Calculated properties

HISS run on CoCu4Al5 (space group C2/m), (100) face, film 15.0 angstroms in thickness finished: vacuum work function = 4.11 eV
HSE03 run on Cu3Al (space group I4/mmm) finished: DOS within ~0.4 eV of EF = 0.254 states/eV per atom
DFT (r2SCAN) run on Ti2Ge (space group I4/mmm), Sn-for-Ge substitution, 1 of 10 replaced finished: DOS within ~0.4 eV of EF = 0.938 states/eV per atom
hybrid DFT (HSE06) run on MgGeNb2O8 (space group Cm), neutral O monovacancy (site 4 of 8), periodic cell with 36 atoms finished: calculated maximum bandgap in the neighbourhood of the Fermi energy = 3.136 eV, calculated gap between the highest occupied and lowest unoccupied levels = 1.637 eV
optB88-vdW run on Cs2TcBr6 (space group Fm-3m), (110) surface, 11.1 Å film (remark: doubtful: it includes the strain energy of another functional's geometry) finished: surface energy γ = 0.26 J m⁻²
r2SCAN+SOC run on Ta3Mo5 (space group P4/mmm), neutral Ta monovacancy (site 2 of 2), periodic cell with 32 atoms finished: DOS within ~0.4 eV of EF = 0.673 states/eV per atom
PET-OMat-S (machine-learned potential) run on Ti4CrCN4 (space group C2/m), neutral N monovacancy (next to 2 Cr and 4 Ti), 30-atom supercell, referenced to the pure elements (remark: not the ground state) finished: energy of formation = 2.05 eV
PET-OMat-S (machine-learned potential) run on CeCoGe3 (space group I4mm), (100) face, film 10.6 angstroms in thickness finished: surface energy γ = 0.96 J m⁻²
DFT (r2SCAN) run on Hf7ZrN8 (space group P-1), neutral Hf monovacancy (site 1 of 4), periodic cell with 32 atoms finished: DOS within ~0.4 eV of EF = 0.248 states/eV per atom
hybrid DFT (HSE06) run on MgSnN2 (space group I-42d), (110) face, film 6.8 angstroms in thickness finished: mean nearest-neighbor separation = 2.008 Å, film thickness (nucleus to nucleus) = 5.226 Å, minimum distance between any two atoms = 1.937 Å
DFT (LDA) run on Sr2Ag2In (space group C2/c), (010) face, film 9.1 angstroms in thickness finished: surface energy γ = 1.02 J m⁻²
hybrid DFT (HSE06) run on Pb2AsI (space group R3m), neutral As on the Pb site (3-fold site), periodic cell with 28 atoms finished: DOS within ~0.4 eV of EF = 0.157 states/eV per atom
hybrid DFT (HSE06) run on GaAl4As5 (space group I-4m2), (100) surface, 6.0 Å film finished: surface energy γ = 0.84 J m⁻²
DFT (r2SCAN) run on Ti7Nb3Ga3Sb3 (space group P-62m), neutral Ti monovacancy (8-fold site), periodic cell with 32 atoms finished: DOS within ~0.4 eV of EF = 0.825 states/eV per atom
PBEsol+SOC run on CeNiAs (space group P-6m2), Sb-for-As substitution, 1 of 8 replaced finished: net magnetic moment of the simulation cell (spin only) = 4.368 μ_B, maximum atom-resolved spin moment = 0.446 μ_B, largest absolute orbital contribution to an atom's magnetic moment = 0.265 μ_B
PET-OMat-S (machine-learned potential) run on CsCrVCl6 (space group P312) finished: bulk modulus = 19 GPa
vdW-DF3-opt2 run on MgGa12 (space group Im-3), neutral B interstitial, supercell of 52 atoms, under magnesium-rich conditions (remark: doubtful: it includes the strain energy of another functional's geometry) finished: energy of formation = 1.94 eV
r2SCAN+D3(BJ) run on Al5N3As2 (space group C2) finished: calculated band gap = 1.39 eV
DFT-PBEsol run on MgLa7 (space group Fm-3m), neutral La vacancy (next to 10 La and 2 Mg), 32-atom cell finished: DOS within ~0.4 eV of EF = 1.352 states/eV per atom
BLYP run on Hf2Al (space group I4/mcm), (100) face, film 16.9 angstroms in thickness finished: vacuum work function = 2.58 eV
GFN1-xTB (tight binding) run on SnSi6Ge7 (space group Cm), C substituting for Ge (site 7 of 7), 1 in 21 finished: calculated maximum bandgap in the neighbourhood of the Fermi energy = 0.337 eV, calculated gap between the highest occupied and lowest unoccupied levels = 0.337 eV
DFT (r2SCAN) run on TaCo2Ni, (0001)-oriented film, thickness ≈ 12 Å, indices referred to the ordered cell, Ru substituted for the outermost Co finished: vacuum work function = 5.28 eV
SOGGA run on Sr6Pt2Au (space group P-31m) (remark: doubtful: it includes the strain energy of another functional's geometry) finished: enthalpy of formation = -0.46 eV atom⁻¹
DFT-PBEsol run on Sc2NiGa (space group P4/mmm) finished: average volume per atom = 16.8 Å3/atom